With DFT-HSE06, we obtain for a B_Si substituent at a Si dangling-bond site with three N back-bonds near the Si₃N₄/polar-Al₀.₂₅Ga₀.₇₅N interfaces (a-Si₃N₄/Al₀.₂₅Ga₀.₇₅N(0001̄) N-face, interface 2, 1.0 Å into the a-Si₃N₄) (remark: one site in one model; shallow levels aren't counted) a stable charge from the valence band maximum to the conduction band minimum of Al₀.₂₅Ga₀.₇₅N of 0.00 e.